Computed values

Calculations on Tl2WBr6 (Fm-3m) with PET-OMat-S (machine-learned potential) yield a ΔEf of -0.79 eV atom⁻¹.
Calculations on Hg2Zn2S3Te (Cm) with vdW-DF-C09 yield a ΔEf of -0.48 eV atom⁻¹.